First-principles data

An In atom (bonded to 5 O at 2.05 to 2.30 Å) in amorphous InGaZnO4 of low density (5.53 g/cm³) (defect-free, quenched sample 2) was studied in r2SCAN (remark: such values missed their lab check, which had only other elements; a learned potential made the glass), where its quadrupole coupling C_Q of ¹¹⁵In equals -208 MHz and its field-gradient asymmetry η equals 0.79.

TiCp(NMe2)3 adsorbed on α-cristobalite SiO2(101) with 4.9 single silanols per nm² (0.61 intact molecules per nm²) was studied in rev-vdW-DF2//r2SCAN+rVV10 (remark: the same calculation in r2SCAN+rVV10 missed its lab check), where its adsorption energy (negative if bound) equals -0.91 eV.

Hf-site P in m-HfO2 (orientational average, P in an off-center position, net defect charge -1, free-carrier scattering omitted) was studied in HSE06 (partly with r2SCAN force constants) + T-matrix and Boltzmann transport (remark: the same calculation in r2SCAN missed its lab check on dopants that give free carriers; the defect's scattering is probably a little low; the host's anharmonic force constants fit less well than usual), where its lattice thermal conductivity at 300 K (1e17 defects/cm³) equals 13.1 W/(m K), its lattice thermal conductivity at 300 K (1e18 defects/cm³) equals 13.0 W/(m K), its lattice thermal conductivity at 300 K (1e19 defects/cm³) equals 12.8 W/(m K), its lattice thermal conductivity at 300 K (1e20 defects/cm³) equals 10.9 W/(m K) and its lattice thermal conductivity at 300 K (1e21 defects/cm³) equals 6.11 W/(m K).

Within transition-state theory on RPBE//r2SCAN+rVV10, the reaction Si-H* + HfCl4 → Si-HfCl3* + HCl (ligand exchange on a hydrogen-ended surface) on Si(111):H with one H bonded to each outermost Si (1.15 nm² surface cell) (remark: not checked against measurements) is found to have a log10 of the rate of crossing the barrier in s⁻¹ (from the gas at 1 Torr, per free site, 100 °C) of -34.1, a log10 of the rate of crossing the barrier in s⁻¹ (from the gas at 1 Torr, per free site, 200 °C) of -26.6, a log10 of the rate of crossing the barrier in s⁻¹ (from the gas at 1 Torr, per free site, 300 °C) of -21.7 and a log10 of the rate of crossing the barrier in s⁻¹ (from the gas at 1 Torr, per free site, 400 °C) of -18.2.

H2* → 2 H* on Cp-precovered Ru(0001) (1.3 Cp/nm²) (surface cell area 1.59 nm²) was studied in RPBE//rev-vdW-DF2 (remark: the clean surface's cell may differ in width), where its energy of the transition state less that on the clean surface, both relative to the gas equals 0.05 eV.

Within optB88-vdW//rev-vdW-DF2, the reaction Mo(CO)6* → Mo(CO)5* + CO* on Mo(110) precovered with 4.6 CO per nm² (1.75 nm² cell) (remark: the same calculation in rev-vdW-DF2 missed its lab check on clean surfaces' barriers; the barrier may be too high, as the path starts above the reactants' lowest state) is found to have an activation barrier from the adsorbed reactant of 0.37 eV, an energy of the transition state relative to the gas-phase reactant of -3.87 eV and an energy of the transition state less that on the clean surface, both relative to the gas of 0.50 eV.

The reaction Ga(Me2amd)* + 2 F* → Ga vacancy + GaF2(Me2amd)(g) (Me2amd = N,N'-dimethylacetamidinate) at a top Ga atom (originally bonded to 5 F) on GaF3(01-12) surface at its five-coordinated site (2.01 nm² surface cell) was studied in rev-vdW-DF2//r2SCAN+rVV10 (remark: not checked against measurements), where its desorption energy of the etch product equals 4.48 eV.

Al-site Au in alpha-Al2O3 (space group R-3c) (lowest formation energy configuration for each q) was studied in HSE06 (remark: not checked against measurements), where its relaxation volume (charge -2, Fermi level at the valence band top) equals 16.6 Å³, its relaxation volume (charge -2, Fermi level at the conduction band bottom) equals 0.2 Å³, its slope of the formation energy with tensile biaxial strain in the (001) plane (charge -2, Fermi level at the valence band top) equals -655 meV/% and its slope of the formation energy with tensile strain under uniaxial stress along [100] (charge -2, Fermi level at the valence band top) equals -229 meV/%.

Within r2SCAN-D4//PBE0-D3(BJ), the gas-phase reaction Ru(C2H5)Cp(CO)2 → Ru(C2H5)(CO)2 + Cp (remark: not checked against measurements) is found to have a reaction enthalpy at 298 K of 356.6 kJ/mol.